formula, space group, case, functional, remark, result
Ag₂AuNi, "R3m, #160", -, MACE-MPA-0 (machine-learned potential), -, bulk modulus 104 GPa
CaSeSrTe, "R3m, #160", -, PBEsol+D3, without LO-TO splitting, top zone-centre optical mode 213 1/cm
Sr5MgO6, C2/m, -, r2SCAN+D3(BJ)-ATM, -, minimum optical phonon frequency ω_min at the Γ point (imaginary modes negative) -74.41 1/cm; average high-frequency dielectric constant 3.534; n∞ (orientational average) 1.880
chalcopyrite Sb₂SiZn, -, +1% biaxial strain in the (100) plane, GGA-PBEsol, -, minimum optical phonon frequency ω_min at the Γ point (imaginary modes negative) 53.70 1/cm
Ag3NbS4, I-43m, -, AM05, doubtful, average high-frequency dielectric constant 11.48; n∞ (orientational average) 3.388
Al₂MoNi, "Fm3̄m, #225", +1% biaxial strain in the (001) plane, HSE06, -, minimum optical phonon frequency ω_min at the Γ point (imaginary modes negative) 188.3 1/cm
CaFNSr, "R3m, #160", -, EV93, -, calculated minimum direct energy gap 2.365 eV
HfS₆TiZr, "Cm, #8", -, r2SCAN+D3(BJ), -, atomic volume 21.4 A^3/atom